Within HSEsol, ordered Sn0.2Ge0.8S0.4Te0.6 (space group Cm, No. 8) is found to have a calculated maximum gap around the Fermi energy of 0.611 eV and a calculated HOMO-LUMO gap of 0.611 eV. Mg3O4V (space group Cmmm, No. 65) was studied in DFT-PBEsol, where its highest spin moment of any atom equals 2.121 μ_B. Within PBEsol+DMFT, a film, in (100) orientation, of CrP (t ≈ 9 Å, outermost Cr atoms replaced with Mn) is found to have a largest screened d-shell local moment in the paramagnetic phase of 3.172 μ_B and a highest instantaneous on-site magnetic moment of the d electrons of 3.375 μ_B. Within N12, CuPdSn2(11-20) surface (space group P-3m1, No. 164) (t_film = 4.1 Å) (remark: doubtful: it includes the strain energy of another functional's geometry) is found to have an E_surf of 0.92 J m⁻².